crystal  symmetry  system  functional  remark  result
m-ZrO₂  -  v_{O}-Ga_{Zr}, charge -2, spin 1/2, on the O site with 3 Zr at a mean 2.09 Å, about C1 symmetry, nucleus: O with 4 Zr at 2.14 to 2.28 Å, 2.21 Å from the atom with the most spin  PBEsol on HSE06 geometries  -  ¹⁷O isotropic hyperfine coupling constant 0.95 MHz; uniaxial hyperfine constant b of the oxygen-17 nucleus (A∥ = a + 2b) -5.30 MHz; ¹⁷O quadrupolar coupling constant CQ -0.39 MHz; spin density integrated over the atom's Voronoi cell 0.061 electrons
rutile TiO₂  P4₂/mnm  Co_{Ti} center, charge 0, spin 1/2, about C1 symmetry, nucleus: O with 2 Ti at 1.87 to 2.07 Å and 1 Co at 1.89 Å, 1.89 Å from the atom with the most spin  PBEsol on HSE06 geometries  a lower, rearranged state exists  ¹⁷O isotropic hyperfine coupling constant -2.26 MHz; uniaxial hyperfine constant b of the oxygen-17 nucleus (A∥ = a + 2b) 4.78 MHz; ¹⁷O quadrupolar coupling constant CQ -4.98 MHz; spin density integrated over the atom's Voronoi cell 0.029 electrons
HfO2  Pca21  Sr on Hf's site next to Y on Hf's site, charge 0, spin 1/2, about C1 symmetry, nucleus: O with 2 Hf at 2.10 to 2.12 Å, 1 O at 2.33 Å and 1 Sr at 2.47 Å, with the most spin  PBEsol on HSE06 geometries  a lower, rearranged state exists; the electron may be partly the host's own  ¹⁷O isotropic hyperfine coupling constant -27.6 MHz; uniaxial hyperfine constant b of the oxygen-17 nucleus (A∥ = a + 2b) -80.5 MHz; ¹⁷O quadrupolar coupling constant CQ -8.28 MHz; spin density integrated over the atom's Voronoi cell 0.528 electrons
w-AlN  -  O_{N}-Mg_{Al}, charge +1, spin 1/2, about Cs symmetry, nucleus: O with 3 Al at 1.89 to 1.93 Å and 1 Mg at 2.02 Å, part of the defect, 3.36 Å from the atom with the most spin  r²SCAN on HSE06 geometries  in a test radical the isotropic part was over 25% off the all-electron value  ¹⁷O isotropic hyperfine coupling constant 0.89 MHz; uniaxial hyperfine constant b of the oxygen-17 nucleus (A∥ = a + 2b) -0.51 MHz
monoclinic Ga₂O₃  -  v_{Ga}-Be_{Ga}, charge -1, spin 1/2, on the Ga site with 4 O at a mean 1.84 Å and the Ga site with 6 O at a mean 2.00 Å, about C1 symmetry, nucleus: O with 1 O at 1.30 Å and 1 Ga at 2.20 Å, with the most spin  r²SCAN on HSE06 geometries  this charge is never the stable one; the ground state is unsure; in a test radical the isotropic part was over 25% off the all-electron value  ¹⁷O isotropic hyperfine coupling constant -69.3 MHz; uniaxial hyperfine constant b of the oxygen-17 nucleus (A∥ = a + 2b) -86.9 MHz
α-Al₂O₃  R3̄c  Ir_{Al} center, charge +3, spin 3/2, about C3 symmetry, nucleus: O with 3 Al at 1.92 to 2.15 Å and 1 Ir at 1.94 Å, 1.94 Å from the atom with the most spin, mean of 3 alike  DD-PBE0 on HSE06 geometries  -  ¹⁷O isotropic hyperfine coupling constant -2.67 MHz; uniaxial hyperfine constant b of the oxygen-17 nucleus (A∥ = a + 2b) -3.70 MHz; ¹⁷O quadrupolar coupling constant CQ -4.86 MHz; spin density integrated over the atom's Voronoi cell 0.094 electrons
HfZrO₄  Pc  Y_{Hf} center, polar orthorhombic phase, Hf and Zr in alternate (001) planes, charge +1, spin 1, about C1 symmetry, nucleus: O with 2 Hf at 2.06 to 2.12 Å and 1 Zr at 2.19 Å, 2.72 Å from the atom with the most spin  HSE  a lower, rearranged state exists; the defect's images may have set the spin's place  ¹⁷O isotropic hyperfine coupling constant -2.77 MHz; uniaxial hyperfine constant b of the oxygen-17 nucleus (A∥ = a + 2b) -3.27 MHz; ¹⁷O quadrupolar coupling constant CQ 1.09 MHz; quadrupolar asymmetry parameter ηQ 0.68; spin density integrated over the atom's Voronoi cell 0.036 electrons; spin-up minus spin-down s occupation in the atom's PAW sphere 0.001 electrons
MgO  Fm3̄m  v_{O}-N_{O}, charge +2, spin 1/2, about C2 symmetry, nucleus: O with 6 Mg at 2.09 to 2.12 Å, 3.02 Å from the atom with the most spin, mean of 2 alike  r²SCAN on HSE06 geometries  in a test radical the isotropic part was over 25% off the all-electron value  ¹⁷O isotropic hyperfine coupling constant -4.42 MHz; uniaxial hyperfine constant b of the oxygen-17 nucleus (A∥ = a + 2b) -3.83 MHz
bixbyite In₂O₃  -  Fᵢ-Zn_{In}, charge -1, spin 1/2, on the In site with 6 O at a mean 2.18 Å, about C1 symmetry, nucleus: O with 3 In at 2.11 to 2.17 Å and 1 Zn at 2.28 Å, 2.63 Å from the atom with the most spin  PBEsol on HSE06 geometries  -  ¹⁷O isotropic hyperfine coupling constant -16.5 MHz; uniaxial hyperfine constant b of the oxygen-17 nucleus (A∥ = a + 2b) -23.1 MHz; spin density integrated over the atom's Voronoi cell 0.147 electrons
HfSiO4  I41/amd  Y on Hf's site next to Y on Hf's site, charge 0, spin 1, about C2h symmetry, nucleus: O with 1 Si at 1.59 Å, 1 Hf at 2.10 Å and 1 Y at 2.36 Å, 2.49 Å from the atom with the most spin, mean of 2 alike  PBEsol on HSE06 geometries  -  ¹⁷O isotropic hyperfine coupling constant -0.01 MHz; uniaxial hyperfine constant b of the oxygen-17 nucleus (A∥ = a + 2b) -3.02 MHz; ¹⁷O quadrupolar coupling constant CQ -2.66 MHz; spin density integrated over the atom's Voronoi cell 0.039 electrons
bixbyite Y₂O₃  -  Hᵢ-Si_{Y}, charge +1, spin 1/2, on the Y site with 6 O at a mean 2.28 Å, about C1 symmetry, nucleus: O with 1 Si at 1.67 Å and 3 Y at 2.34 to 2.63 Å, 1.67 Å from the atom with the most spin  r²SCAN on HSE06 geometries  this charge is never the stable one; in a test radical the isotropic part was over 25% off the all-electron value  ¹⁷O isotropic hyperfine coupling constant -67.9 MHz; uniaxial hyperfine constant b of the oxygen-17 nucleus (A∥ = a + 2b) -12.5 MHz